DFT results

Sc2RuZn4 (P4/nmm), Cd substituting for Zn, 1 in 16; r²SCAN; lattice constant a 6.781 Å; lattice constant c 4.940 Å; mean distance from the doped site to its 11 nearest neighbours 2.852 Å; change in volume per atom 1.472 %
Sn4AsTe7 (P-3m1, trigonal), phosphorus atom occupying a tellurium lattice site (site 4 of 4), on 1 of 21 sublattice sites; r2SCAN+rVV10; lattice constant a 4.201 Å; lattice constant c 23.99 Å; mean distance from the doped site to its 6 nearest neighbours 2.879 Å; change in volume per atom -1.578 %
Sn2Ge2SSe7 (Pm, monoclinic), gallium atom occupying a germanium lattice site (next to 2 S and 4 Se), on 1 of 4 sublattice sites; rVV10; lattice constant a 6.683 Å; lattice constant b 3.842 Å; lattice constant c 11.43 Å; mean distance from the doped site to its 6 nearest neighbours 2.644 Å; change in volume per atom -1.687 %
Y6FeTe2 (P-62m); r²SCAN; lattice constant a 8.336 Å; lattice constant c 4.087 Å
Ti4AuAsN2 (P-6m2), Sn substituting for As, 1 in 4; r²SCAN; lattice constant a 3.093 Å; lattice constant c 12.81 Å; mean distance from the doped site to its 6 nearest neighbours 2.715 Å; change in volume per atom 1.331 %
Y2SnN (P6_3/mmc, hexagonal); r²SCAN; lattice constant a 3.548 Å; lattice constant c 15.26 Å
LiRuPb2O6 (P21/c), N substituting for O (site 3 of 3), 1 in 24; r²SCAN; lattice constant a 5.465 Å; lattice constant b 5.575 Å; lattice constant c 9.593 Å; mean distance from the doped site to its nearest neighbour 1.718 Å; change in volume per atom 0.518 %
Ni6In2N (P4/mmm, tetragonal); r²SCAN; lattice constant a 3.778 Å; lattice constant c 7.534 Å